When W6Cr7 in R-3m is calculated with DFT (LDA) (remark: doubtful: it includes the strain energy of another functional's geometry), the ΔH_f is 0.08 eV per atom.
We ran PET-OMAD-S (machine-learned potential) on Mg4S2SeTe in Cmmm, No. 65 and found that its ΔH_f is -1.19 eV per atom.
We ran DFT-PBEsol on TiRh2CuAl8 in Cmmm, No. 65 (remark: doubtful: it includes the strain energy of another functional's geometry) and found that its ΔH_f is -0.34 eV per atom.
We ran DFT (LDA) on an ultrathin sheet of V2Se3S (remark: doubtful) and found that its ΔH_f is -0.79 eV per atom.